Formula	Symmetry	Theory	Formation energy per atom [eV/atom]	experiment
PbS (lead sulfide)	#12	r2SCAN+rVV10	-0.57	PbS (B1, Fm-3m): formation enthalpy -98.6 kJ/mol (298.15 K)
InPtThLi	#216	r2SCAN	-0.81	-
ordered K0.5Na0.5TaO3	#160	r2SCAN	-2.90	-
BaY2O4 (barium yttrium oxide)	#62	HSE06	-3.41	-
ZnCu4	#139	optB86b-vdW	-0.03	-
ZrNiAs	Pnma	PBEsol	-0.98	-
ordered Rb4.5Na0.5CuO3	#12	r2SCAN+rVV10	-1.14	-
NbTeSe	#164	r2SCAN+rVV10	-0.77	-
ZnPdTi6	#99	r2SCAN+rVV10	-0.21	-
LaAsO3	P21/m	HSE06	-2.53	-
Mg5SrP4	#164	HSE06	-0.91	-
NaNi17CuIn36Sn5	P1	r2SCAN	-0.17	-
Sn4Cu5Ni2Sb4	#8	r2SCAN	-0.03	-
Zn6Mg7TlTe7Se7	#146	r2SCAN	-0.93	-
Tc2Fe	I4/mmm	OFR2	0.08	-
Sr3ONF	Imm2	r2SCAN	-2.36	-